Compound  System  Theory  Remark  Harmonic frequency [1/cm]  Harmonic wavenumber ν̃ of the deuterated analogue (D instead of H) [1/cm]
SiO2(101) (α-cristobalite) terminated by 2.4 OH and 2.4 trimethylsilyloxy groups per nm²  band of the Si-O stretch of OH bonded to Si (one mode per cell) at the reacting site after the step O-H* + HfCl4 → O-HfCl3* + HCl, cell area 1.6 nm²  r²SCAN+rVV10  such values missed their lab check in r2SCAN+rVV10; one of several forms of this termination; the product may have lower forms  963  943